DFT results

We ran r²SCAN with hybrid band edges on a GaN channel with an amorphous Sc0.7Hf0.3O1.41N0.16 dielectric (remark: a learned potential made the glass) and found that its valence band discontinuity ΔEv (positive if higher in GaN) is 0.215 eV.

When a crystalline TaN/amorphous Al2O3 stack, with 2 O/nm² at the interface is calculated with r²SCAN with HSE06 band edges (remark: a learned potential made the glass; doubtful), the Schottky barrier height for holes is 2.993 eV.

When a largely disordered LuRh/amorphous HfO2 stack, with 4.5 O/nm² at the interface is calculated with r²SCAN with HSE06 band edges (remark: a learned potential made the glass; doubtful), the Schottky barrier height for holes is 4.336 eV.

We ran r²SCAN+rVV10 with HSE06 band edges on Mo(110)/Bi2Sn2O7(110) (remark: this method failed a lab check: a barrier's change between two metals on one substrate) and found that its Schottky barrier height for holes is 3.08 eV.

We ran r²SCAN with hybrid band edges on amorphous Sc0.7Be0.3O0.82N0.35 on GaN (remark: a learned potential made the glass) and found that its valence band discontinuity ΔEv (positive if higher in GaN) is -0.032 eV.

We ran r²SCAN with hybrid band edges on a 4H-SiC channel with an amorphous Si0.9Be0.1O1.9 dielectric (remark: a learned potential made the glass) and found that its valence band discontinuity ΔEv (positive if higher in 4H-SiC) is 3.468 eV.

We ran r²SCAN+rVV10 with HSE06 band edges on the Ir(110)/BiOI monolayer contact (remark: this method failed a lab check: a barrier's change between two contacts, against spectra) and found that its Schottky barrier height for holes is 2.504 eV.

We ran r²SCAN with dielectric-dependent hybrid r²SCAN band edges on SiO2 on Si0.75Ge0.25(001) (remark: a learned potential made the glass; this method missed its lab check) and found that its valence band discontinuity ΔEv (positive if higher in Si0.75Ge0.25) is 5.62 eV and its barrier from the valence band of Si0.75Ge0.25 to the conduction band of SiO2 is 4.04 eV.

We ran r²SCAN with HSE06 band edges on a crystalline Al3Re/amorphous ZrO2 stack (remark: a learned potential made the glass; doubtful) and found that its Schottky barrier height for holes is 4.04 eV.

When a crystalline Re3Zn/amorphous Al2O3 stack is calculated with r²SCAN with HSE06 band edges (remark: a learned potential made the glass; doubtful), the Schottky barrier height for holes is 3.825 eV.

We ran r²SCAN with HSE06 band edges on crystalline NbTc on amorphous HfO2 (remark: a learned potential made the glass; doubtful) and found that its Schottky barrier height for holes is 3.973 eV.

We ran r²SCAN with HSE06 band edges on a crystalline NiW/amorphous HfO2 stack (remark: a learned potential made the glass; doubtful) and found that its Schottky barrier height for holes is 3.814 eV.

When a GaN channel with an amorphous Sr0.7Y0.3O1.15 dielectric is calculated with r²SCAN with hybrid band edges (remark: a learned potential made the glass), the valence band discontinuity ΔEv (positive if higher in GaN) is 0.405 eV.

We ran r²SCAN with HSE06 band edges on a largely disordered Ni3Hf/amorphous HfSiO4 stack, with 7 O/nm² at the interface (remark: a learned potential made the glass; doubtful) and found that its Schottky barrier height for holes is 4.139 eV.

We ran r²SCAN+rVV10 with HSE06 band edges on monolayer BiOI on ZrSiS (remark: this method failed a lab check: a barrier's change between two contacts, against spectra) and found that its Schottky barrier height for holes is 2.027 eV.

We ran r²SCAN with HSE06 band edges on Ni3Bi on amorphous SiO2 (remark: a learned potential made the glass; doubtful) and found that its Schottky barrier height for holes is 5.144 eV.

We ran r²SCAN with hybrid band edges on a 4H-SiC channel with an amorphous Si0.6Nb0.4O2.2 dielectric (remark: a learned potential made the glass) and found that its valence band discontinuity ΔEv (positive if higher in 4H-SiC) is 2.936 eV.

When amorphous Ta0.8Sc0.2O1.97N0.22 on 4H-SiC is calculated with r²SCAN with hybrid band edges (remark: a learned potential made the glass), the valence band discontinuity ΔEv (positive if higher in 4H-SiC) is 1.542 eV.

When a crystalline IrNi/amorphous HfO2 stack, with 4.5 O/nm² at the interface is calculated with r²SCAN with HSE06 band edges (remark: a learned potential made the glass; doubtful), the Schottky barrier height for holes is 2.565 eV.

When a Pd3Ti/amorphous ZrO2 stack is calculated with r²SCAN with HSE06 band edges (remark: a learned potential made the glass; doubtful), the Schottky barrier height for holes is 3.676 eV.

When a 4H-SiC channel with an amorphous Ga0.5Si0.5O1.07N0.46 dielectric is calculated with r²SCAN with hybrid band edges (remark: a learned potential made the glass), the valence band discontinuity ΔEv (positive if higher in 4H-SiC) is 1.409 eV.

When NiAl(110)/PbF2(110) is calculated with r²SCAN+rVV10 with HSE06 band edges (remark: this method failed a lab check: a barrier's change between two metals on one substrate), the Schottky barrier height for holes is 3.86 eV.

We ran r²SCAN with HSE06 band edges on crystalline NbN on amorphous Al2O3 (remark: a learned potential made the glass; doubtful) and found that its Schottky barrier height for holes is 5.021 eV.

We ran r²SCAN with hybrid band edges on a GaN channel with an amorphous Al0.5Ti0.5O1.07N0.46 dielectric (remark: a learned potential made the glass) and found that its valence band discontinuity ΔEv (positive if higher in GaN) is 0.315 eV.

When a largely disordered BaIr/amorphous Al2O3 stack, with 4.5 O/nm² at the interface is calculated with r²SCAN with HSE06 band edges (remark: a learned potential made the glass; doubtful), the Schottky barrier height for holes is 5.029 eV.

When a 4H-SiC channel with an amorphous Sc0.7Zr0.3O1.65 dielectric is calculated with r²SCAN with hybrid band edges (remark: a learned potential made the glass), the valence band discontinuity ΔEv (positive if higher in 4H-SiC) is 2.232 eV.

We ran r²SCAN with hybrid band edges on a 4H-SiC channel with an amorphous B0.8Ge0.2O1.6 dielectric (remark: a learned potential made the glass) and found that its valence band discontinuity ΔEv (positive if higher in 4H-SiC) is 3.581 eV.

When a Re3Fe/amorphous Al2O3 stack is calculated with r²SCAN with HSE06 band edges (remark: a learned potential made the glass; doubtful), the Schottky barrier height for holes is 4.107 eV.

We ran r²SCAN with hybrid band edges on a GaN channel with an amorphous Ga0.7Al0.3O0.91N0.39 dielectric (remark: a learned potential made the glass) and found that its valence band discontinuity ΔEv (positive if higher in GaN) is 0.158 eV.

We ran r²SCAN with HSE06 band edges on a HfRu/amorphous HfO2 stack (remark: a learned potential made the glass; doubtful) and found that its Schottky barrier height for holes is 4.138 eV.

When amorphous Sc0.9Nd0.1O1.5 on GaN is calculated with r²SCAN with hybrid band edges (remark: a learned potential made the glass; 4f levels left out), the valence band discontinuity ΔEv (positive if higher in GaN) is 0.856 eV.

We ran r²SCAN with HSE06 band edges on a largely disordered BeHf/amorphous ZrO2 stack, with 4.5 O/nm² at the interface (remark: a learned potential made the glass; doubtful) and found that its Schottky barrier height for holes is 4.329 eV.